- amorphous Ga-Zn oxide (Ga:Zn = 1:2), O atom (neighbours Ga at 1.86 Å (which has 4 O), Zn at 2.02 Å (3 O), Zn at 2.03 Å (5 O), Zn at 2.15 Å (4 O); 2.67 Å from the defect) at an O vacancy (charge 0; the missing O was bonded to 1 Ga and 3 Zn; nearest metals Zn at 1.5 Å, Ga at 1.7 Å, Zn at 2.2 Å, Zn at 2.2 Å and Zn at 3.3 Å), 1 eV broadening, energy scale calibrated to ZnO's measured peak: r2SCAN with half a core hole (remark: not checked against measurements; a learned potential made the glass) peak cross-section of the O K-edge absorption (1st of 2 peaks) 1.13 Mb, peak cross-section of the O K-edge absorption (2nd of 2 peaks) 1.04 Mb
- amorphous oxide with a metal composition of In:Ga:Zn = 2:1:3, O atom (neighbours Zn at 1.94 Å (which has 4 O), In at 2.10 Å (6 O), In at 2.13 Å (6 O), In at 2.32 Å (6 O)), no defects, quench #1, broadening = 1 eV, energy calibrated to expt. ZnO peak: r2SCAN with half a core hole (remark: not checked against measurements; a learned potential made the glass) peak cross-section of the O K-edge absorption (1st of 2 peaks) 0.94 Mb, peak cross-section of the O K-edge absorption (2nd of 2 peaks) 1.19 Mb
- In-Zn-O in the amorphous phase (In:Zn at. ratio 1:2), O atom (neighbours Zn at 2.02 Å (which has 4 O), Zn at 2.06 Å (4 O), Zn at 2.09 Å (4 O), In at 2.12 Å (5 O); 2.34 Å from the defect) at an O vacancy (charge +2; the missing O was bonded to 3 In and 2 Zn; nearest metals Zn at 2.2 Å, In at 2.4 Å, In at 2.4 Å, Zn at 2.4 Å and In at 2.6 Å), broadening width 1 eV, energies corrected to reproduce the experimental peak in ZnO: LAK with a full core hole on r2SCAN geometries (remark: not checked against measurements; a learned potential made the glass) peak cross-section of the O K-edge absorption (1st of 2 peaks) 1.27 Mb, peak cross-section of the O K-edge absorption (2nd of 2 peaks) 0.54 Mb
- Ga-Zn-O in the amorphous phase (Ga:Zn at. ratio 1:1), mean spectrum of 8 random O atoms, no defects, quench #8, broadening = 1 eV, energy calibrated to expt. ZnO peak: r2SCAN with a full core hole (remark: not checked against measurements; a learned potential made the glass) peak cross-section of the O K-edge absorption (the only peak) 1.26 Mb
- amorphous In-Ga-Zn oxide (In:Ga:Zn = 2:3:1), O atom (neighbours Ga at 1.81 Å (which has 4 O), Zn at 1.90 Å (4 O), Zn at 2.00 Å (3 O); 3.02 Å from the defect) at an O vacancy (charge 0; the missing O was bonded to 2 In, 1 Ga and 1 Zn; nearest metals Zn at 1.4 Å, In at 1.8 Å, In at 2.3 Å, Ga at 2.7 Å and Ga at 3.8 Å), 1 eV broadening, energy scale calibrated to ZnO's measured peak: r2SCAN with half a core hole (remark: not checked against measurements; a learned potential made the glass) peak cross-section of the O K-edge absorption (1st of 3 peaks) 1.28 Mb, peak cross-section of the O K-edge absorption (2nd of 3 peaks) 0.61 Mb, peak cross-section of the O K-edge absorption (3rd of 3 peaks) 0.53 Mb
- amorphous In-Ga-Zn oxide (In:Ga:Zn = 1:3:6), O atom (neighbours Ga at 1.80 Å (which has 4 O), Zn at 1.91 Å (4 O), Zn at 1.92 Å (4 O)), defect-free, quenched sample 6, 1 eV broadening, energy scale calibrated to ZnO's measured peak: r2SCAN with half a core hole (remark: not checked against measurements; a learned potential made the glass) peak cross-section of the O K-edge absorption (1st of 4 peaks) 1.18 Mb, peak cross-section of the O K-edge absorption (2nd of 4 peaks) 1.11 Mb, peak cross-section of the O K-edge absorption (3rd of 4 peaks) 0.77 Mb, peak cross-section of the O K-edge absorption (4th of 4 peaks) 0.57 Mb
- amorphous Ga2O3, O atom (neighbours Ga at 1.84 Å (which has 4 O), Ga at 1.87 Å (4 O), Ga at 1.94 Å (4 O)), defect-free, quenched sample 7, 1 eV broadening, energy scale calibrated to ZnO's measured peak: r2SCAN with half a core hole (remark: not checked against measurements; a learned potential made the glass) peak cross-section of the O K-edge absorption (the only peak) 1.29 Mb
- In-Zn-O in the amorphous phase (In:Zn at. ratio 1:3), mean spectrum of 8 random O atoms, no defects, quench #5, broadening = 1 eV, energy calibrated to expt. ZnO peak: r2SCAN with half a core hole (remark: not checked against measurements; a learned potential made the glass) peak cross-section of the O K-edge absorption (the only peak) 1.01 Mb